When LaCeSb [I4/mmm] is calculated with DFT (PBEsol), the common logarithm of the Kondo scale TK in K is 3.0, the fraction of time with no 4f electrons on Ce within the Kondo model is 18 % and the average 4f hybridisation strength Δ in the 3 eV window just below EF is 87 meV.

We ran DFT (PBEsol) on CePt4In [F-43m] and found that its common logarithm of the Kondo scale TK in K is 3.3, its fraction of time with no 4f electrons on Ce within the Kondo model is 26 % and its average 4f hybridisation strength Δ in the 3 eV window just below EF is 164 meV.

We ran DFT (PBEsol) on Ce3Si2B12 [Cmmm] and found that its common logarithm of the Kondo scale TK in K is 2.4, its fraction of time with no 4f electrons on Ce within the Kondo model is 4 % and its average 4f hybridisation strength Δ in the 3 eV window just below EF is 97 meV.

When Ce2Sn5Bi [I4/mmm] is calculated with DFT (PBEsol), the common logarithm of the Kondo scale TK in K is 2.5, the fraction of time with no 4f electrons on Ce within the Kondo model is 5 % and the average 4f hybridisation strength Δ in the 3 eV window just below EF is 98 meV.

We ran DFT (PBEsol) on CeCo2Ge2 [I4/mmm] and found that its common logarithm of the Kondo scale TK in K is 3.1, its fraction of time with no 4f electrons on Ce within the Kondo model is 23 % and its average 4f hybridisation strength Δ in the 3 eV window just below EF is 133 meV.

We ran DFT (PBEsol) on CeCo2Ni2Si [Cmmm] and found that its common logarithm of the Kondo scale TK in K is 4.0, its fraction of time with no 4f electrons on Ce within the Kondo model is 48 % and its average 4f hybridisation strength Δ in the 3 eV window just below EF is 288 meV.

We ran DFT (PBEsol) on Ce2AlSi3 [Imm2] and found that its common logarithm of the Kondo scale TK in K is 1.9, its fraction of time with no 4f electrons on Ce within the Kondo model is 3 % and its average 4f hybridisation strength Δ in the 3 eV window just below EF is 77 meV.

We ran DFT (PBEsol) on Ce4Ni3Pt [Pmm2] and found that its common logarithm of the Kondo scale TK in K is 3.1, its fraction of time with no 4f electrons on Ce within the Kondo model is 28 % and its average 4f hybridisation strength Δ in the 3 eV window just below EF is 136 meV.